First-principles data

compound; system; method; remark; principal ⁴⁷Ti hyperfine value (smallest in size) [MHz]; principal ⁴⁷Ti hyperfine value (middle in size) [MHz]; principal ⁴⁷Ti hyperfine value (largest in size) [MHz]; core-polarization part of the isotropic ⁴⁷Ti hyperfine coupling [MHz]
rutile TiO₂; Fe_Ti, charge 0, spin 2, about D2h symmetry, nucleus: Ti with 6 O at 1.93 to 1.99 Å, 2.9 Å from the atom with the most spin, mean of 2 alike; HSE06; hardly checked against measurements for such a metal; -1.50; -1.72; -2.53; 0.11